Crystal & Symmetry & System & Theory & Result \\
\hline
HfZr2NbS8 & I4/mmm & - & mBEEF & density of states within about 0.4 eV of the Fermi level 0.456 states/eV per atom \\
Sn3Cu2AuPd6 & Pmmm & -1.5% biaxial strain in the (010) plane & DFT-HSE06 & density of states within about 0.4 eV of the Fermi level 0.370 states/eV per atom; energy relative to the unstrained cell 3.126 meV/atom; mean in-plane stress, positive in tension -1.980 GPa \\